- Hf3S5Te (P31m), neutral F interstitial, 27 atoms per supercell, pure elements as reference: optB88-vdW (remark: doubtful: it includes the strain energy of another functional's geometry) energy of formation -2.0 eV
- CuSrF4 (I4/mcm), neutral vacancy on the Cu sublattice, 24 atoms per supercell, pure elements as reference: DFT-r2SCAN energy of formation 5.2 eV
- Zn2Ni9Fe (P4/mmm), neutral Fe-on-Zn antisite defect, 48 atoms per supercell, pure elements as reference: DFT-r2SCAN energy of formation -0.2 eV
- Zn3HgCdTe5 (P1), neutral Hg self-interstitial, 30 atoms per supercell, pure elements as reference: DFT (LDA) (remark: doubtful: it includes the strain energy of another functional's geometry) energy of formation 1.4 eV
- TiZr3As4 (P3m1), neutral vacancy on the Zr sublattice (site 2 of 3), 32 atoms per supercell, pure elements as reference: MACE-MPA-0 (machine-learned potential) energy of formation 2.6 eV
- NiCo2ScC (P4/mmm), neutral Sc-on-Ni antisite defect, 30 atoms per supercell, pure elements as reference: DFT-HSE06 (remark: doubtful: it includes the strain energy of another functional's geometry) energy of formation 0.1 eV
- InAg2La5 (I4/mcm), neutral vacancy on the In sublattice, 32 atoms per supercell, pure elements as reference: PET-OMAD-S (machine-learned potential) (remark: doubtful: it relaxed to a cell whose proportions differ from the given one's by over 8%) energy of formation 1.7 eV
- SnGeSi6 (P3m1), neutral O interstitial, 32-atom cell, from the pure elements: DFT-r2SCAN energy of formation -2.9 eV
- Cd4S3Te (Pm), neutral S-on-Te antisite defect, 32 atoms per supercell, pure elements as reference: TM (remark: doubtful: it includes the strain energy of another functional's geometry) energy of formation -0.6 eV
- IrNaRbF6 (P312), neutral Na self-interstitial, 27 atoms per supercell, pure elements as reference: r²SCAN+D3(BJ) energy of formation -3.2 eV
- GaLaGe (P3m1), neutral vacancy on the Ge sublattice, 24 atoms per supercell, pure elements as reference: DFT-PBEsol energy of formation 1.7 eV
- H6Cu3ZnO6Cl2 (P-3m1), neutral O vacancy, 36-atom cell, from the pure elements: SevenNet-0 (machine-learned potential) energy of formation 3.1 eV
- InB4PSb4 (I-4), neutral Sb self-interstitial, 30 atoms per supercell, pure elements as reference: DFT-HSE06 (remark: doubtful: it includes the strain energy of another functional's geometry) energy of formation 5.3 eV
- CsAgAu2Se2 (C2/m), neutral Au-on-Cs antisite, 36-atom cell, from the pure elements: MS-PBEl (remark: doubtful: it includes the strain energy of another functional's geometry) energy of formation 3.7 eV
- Ca2BN (C2/m), neutral Ca vacancy (3-fold site), 24-atom cell, from the pure elements: r²SCAN+D4 (remark: doubtful: it includes the strain energy of another functional's geometry) energy of formation 2.5 eV
- ZnSc3Ca3S8 (R-3m), neutral S self-interstitial, 60 atoms per supercell, pure elements as reference: DFT-PBEsol energy of formation 1.0 eV
- Pd13Ag3 (Amm2), neutral Pd vacancy (site 3 of 7), 32-atom cell, Pd-rich: PET-OMAD-S (machine-learned potential) energy of formation 1.5 eV
- W2Ta2S7Te (P3m1), neutral Te-on-S antisite defect (site 3 of 7), 36 atoms per supercell, pure elements as reference: r²SCAN+D3(BJ) energy of formation 1.3 eV
- Rh9La3B2Ge (P-3m1), neutral vacancy on the Rh sublattice (14-fold site), 30 atoms per supercell, pure elements as reference: SevenNet-l3i5 (machine-learned potential) (remark: doubtful: it relaxed to a cell whose proportions differ from the given one's by over 8%) energy of formation 1.1 eV
- In2Ga3Al3Sb8 (P1), neutral Ga-on-In antisite (site 1 of 2), 32-atom cell, from the pure elements: TM (remark: doubtful: it includes the strain energy of another functional's geometry) energy of formation -0.1 eV
- Ti2HfGe2 (P4/mbm), neutral C interstitial, 30 atoms per supercell, pure elements as reference: mBEEF (remark: doubtful: it includes the strain energy of another functional's geometry) energy of formation 0.0 eV
- Pt4SSe2Te5 (P3m1), neutral Pt vacancy (site 2 of 4), 36-atom cell, from the pure elements: SevenNet-0 (machine-learned potential) (remark: doubtful: it includes the strain energy of another functional's geometry) energy of formation 1.3 eV
- Y8As3PS3 (R-3m), neutral P-on-S antisite defect, 30 atoms per supercell, pure elements as reference: DFT-PBEsol energy of formation 0.9 eV
- Zn3Hg2Cd2Te7 (Cm), neutral vacancy on the Cd sublattice (site 1 of 2), 42 atoms per supercell, pure elements as reference: PET-MAD-S 1.6 (machine-learned potential) energy of formation 2.3 eV